We ran r2SCAN meta-GGA on Mn3 O8 Zn3 [No. 12] and found that its average volume per atom is 10 A^3/atom.

We ran r2SCAN meta-GGA on the Mn1 Ru6 Si5(010) surface [No. 65] (top layer Ru₂Si₂, then MnRu₂Si) and found that its tensile surface stress τ averaged over in-plane directions is 4.9 N/m.